Simulation summary

Calculations on K4ZnAsP (R3m, rhombohedral) with HSE03 (remark: doubtful: it includes the strain energy of another functional's geometry) yield an energy of mixing ΔE_mix (reference states: K4ZnP2 and K4ZnAs2, both in space group R-3m) of 0.916 meV atom⁻¹.